Calculated properties

formula & space group & case & method & thermopower S with 1e+18 carriers/cm³ at 300 K [μV K⁻¹] & thermopower S with 1e+19 carriers/cm³ at 300 K [μV K⁻¹] & thermopower S with 1e+20 carriers/cm³ at 300 K [μV K⁻¹] & thermopower S with 1e+21 carriers/cm³ at 300 K [μV K⁻¹] \\
\hline
Bi2O2(SO4) & C2/c & holes & r2SCAN with spin–orbit coupling & 620 & 422 & 229 & 67 \\
Ga1 In1 Se2 Te2 Zn1 & C2, no. 5 & hole-type charge carriers & HSE06 with spin–orbit coupling & 382 & 201 & 81 & 50 \\